DFT results

InSnGeAs [R3m]
functional: r2SCAN+rVV10
shear modulus: 32 GPa
tensile modulus: 82 GPa

ordered LiIn0.125Ga0.875Te2 [P-4]
functional: r2SCAN+rVV10
shear modulus: 14 GPa
tensile modulus: 36 GPa

Ir8ZnAl7 [Pm-3m]
functional: r²SCAN
shear modulus: 141 GPa
tensile modulus: 356 GPa

WAs2Te2 [R3m]
functional: r2SCAN+rVV10
shear modulus: 21 GPa
tensile modulus: 52 GPa

MgMn(CO3)2 [R-3]
functional: r2SCAN+U
shear modulus: 58 GPa
tensile modulus: 149 GPa

tricopper arsenide [P6_3/mmc]
functional: r²SCAN
shear modulus: 28.8 GPa
tensile modulus: 80.6 GPa

Th4CSe3 [R-3m]
functional: r²SCAN
shear modulus: 46 GPa
tensile modulus: 120 GPa

sodium zinc indium telluride NaZn2InTe4 [Pmn2_1]
functional: r²SCAN
shear modulus: 12 GPa
tensile modulus: 32 GPa

Cs2Co3CuAs4 [C222]
functional: r²SCAN
shear modulus: 28 GPa
tensile modulus: 67 GPa

AgGeSbO5 [Pna2_1]
functional: r2SCAN+rVV10
shear modulus: 41 GPa
tensile modulus: 104 GPa

Pb2Mn3Se3Br4 [C2/m]
functional: r2SCAN+U+rVV10
shear modulus: 20 GPa
tensile modulus: 51 GPa

B4O3N2 [P1]
functional: r2SCAN+rVV10
shear modulus: 61 GPa
tensile modulus: 151 GPa

barium dysprosium gold selenide BaDyAuSe3 [Cmcm]
functional: r2SCAN+rVV10
shear modulus: 26 GPa
tensile modulus: 68 GPa

yttrium chromium tantalum oxide Y2CrTaO7 [Imma]
functional: r2SCAN+U
shear modulus: 111 GPa
tensile modulus: 280 GPa

Cs6K4Pd3Pt2C10 [C2/m]
functional: r²SCAN
shear modulus: 15 GPa
tensile modulus: 40 GPa

zinc germanium arsenide [Pbam]
functional: r2SCAN+rVV10
shear modulus: 36 GPa
tensile modulus: 91 GPa